DFT results

Formula  Space group  System  Theory  Result
GaInO3 (0001)  No. 148  film 4.7 angstroms in thickness  GGA-PBEsol  avg. NN distance r_NN 1.992 Å; film thickness measured between the outermost atomic centers 3.038 Å; closest atom–atom distance 1.990 Å
HfZrS4  P2/m  sheet, 1 layer  PBE+D3(BJ)  avg. NN distance r_NN 2.548 Å; thickness between the outermost atoms 2.918 Å; lattice parameter along the a axis 3.632 Å; lattice parameter b 6.286 Å
ordered InOCl0.5Br0.5  No. 25  2D sheet, 2 monolayers  PBE+D3(BJ)  avg. NN distance r_NN 2.302 Å; thickness between the outermost atoms 14.23 Å; average layer-to-layer distance 8.419 Å
Hg3S2Se (1 0 0)  No. 119  film 8.4 angstroms in thickness  GGA-PBEsol  avg. NN distance r_NN 2.502 Å; film thickness measured between the outermost atomic centers 6.801 Å; closest atom–atom distance 2.465 Å
α-Zr (0001)  No. 194  film 10.2 angstroms in thickness  GGA-PBEsol  avg. NN distance r_NN 3.026 Å; film thickness measured between the outermost atomic centers 7.465 Å; closest atom–atom distance 3.026 Å
TaWS2Te2  No. 8  2D sheet, 2 monolayers  r2SCAN+D3(BJ)  avg. NN distance r_NN 2.530 Å; thickness between the outermost atoms 9.848 Å; average layer-to-layer distance 6.474 Å
ScNbGa2  P4/mmm  (110) surface, 4.1 Å film  GGA-PBEsol  avg. NN distance r_NN 2.790 Å; film thickness measured between the outermost atomic centers 2.494 Å; closest atom–atom distance 2.751 Å
BiS2 (0 0 1)  No. 12  film 4.4 angstroms in thickness  GGA-PBE  avg. NN distance r_NN 2.405 Å; film thickness measured between the outermost atomic centers 3.108 Å; closest atom–atom distance 2.106 Å
Nb  Im-3m  (001) surface, 16.5 Å film  GGA-PBE  avg. NN distance r_NN 2.806 Å; film thickness measured between the outermost atomic centers 14.47 Å; closest atom–atom distance 2.744 Å
Y2Pd2Pb (1 0 0)  No. 127  film 3.9 angstroms in thickness  r2SCAN meta-GGA  avg. NN distance r_NN 2.849 Å; film thickness measured between the outermost atomic centers 2.147 Å; closest atom–atom distance 2.787 Å
Pb2SnS2Se (11-20)  No. 156  film 4.3 angstroms in thickness  GGA-PBE  avg. NN distance r_NN 2.702 Å; film thickness measured between the outermost atomic centers 2.147 Å; closest atom–atom distance 2.616 Å
ordered PdSi0.5Ge0.5 (0 1 0)  No. 26  film 6.2 angstroms in thickness  GGA-PBEsol  avg. NN distance r_NN 2.412 Å; film thickness measured between the outermost atomic centers 4.966 Å; closest atom–atom distance 2.342 Å